First-principles data

SrCaWMoO8 in I-4 by DD-RSH-CAM+SOC -> computed energy band gap 7.20 eV